Calculated properties

| Compound | Case | Functional | Remark | Smallest pseudocubic lattice constant [Å] | Second-longest pseudocubic lattice parameter [Å] | Longest pseudocubic axis [Å] |
|---|---|---|---|---|---|---|
| P21/c monoclinic ZrO₂ with cation-site Y (3.12%) and anion-site Cl (1.56%) | stress-free, one quasi-random Zr31YO63Cl cell | hybrid DFT (HSE06) | not checked against measurements | 5.168 | 5.241 | 5.307 |